DFT results

orthorhombic Ga₃Al₂AsBi₄ (Imm2, no. 44); GGA-PBEsol; θD^el: 201.4 K
orthorhombic PdAgO₂ (Pmmm, no. 47), +2% biaxial (001) strain at constant perpendicular cell length; r2SCAN meta-GGA; mean NN distance: 2.068 angstrom; d_min(Pd–first shell): 2.023 angstrom; maximum distance from Pd to its first-shell neighbors: 2.023 angstrom
tetragonal Mg₃Cu₂Sn (P4/mmm, no. 123); HSE06 hybrid DFT (remark: without LO-TO splitting); highest Γ-point phonon frequency: 249 cm-1
Ra2MgCaSe4 (P2/m); r²SCAN+D3(BJ); formation energy: -1.97 eV atom⁻¹
orthorhombic GaAl₂N₃ (Imm2, no. 44), -0.75% strain applied along the [001] axis; MACE-MPA-0 (machine-learned potential); energy relative to the unstrained structure: 0.320 meV per atom; axial stress under uniaxial loading (tensile positive): -1.237 GPa
rocksalt BaO (Fm-3m, no. 225); revPBE0; calculated energy gap: 4.15 eV [lab value: band gap 3.8 eV (cubic, 300 K)]
trigonal Ga₃P₂As (P3m1, no. 156), -1.5% (0001) biaxial strain; WC; calculated min. direct gap: 1.133 eV
cubic TiCuAl₆ (Fm-3m, no. 225); GGA-PBEsol; calculated energy gap: 0.00 eV